Simulation summary

| Crystal | Symmetry | Method | Result |
|---|---|---|---|
| YV<sub>2</sub>Ga<sub>4</sub> | I4/mmm | DFT-r2SCAN | electric field gradient V<sub>zz</sub> at Ga -5.90 ×10²¹ V/m²; electric field gradient asymmetry η at the gallium nucleus 0.02; magnitude of e²qQ/h at the Ga site 24.4 MHz; highest Ga NQR frequency 12.2 MHz |
| tetragonal thallium monoselenide | - | r²SCAN+rVV10 | Tl 6s electron count per atom (filled states) 1.5; thallium 6s band centre (filled states only, valence band top at zero) -5.57 eV; Tl 6p electron count per atom (filled states) 1.2; Se 4p electron count per atom (filled states) 4.4; selenium 4p band centre (filled states only, valence band top at zero) -2.45 eV |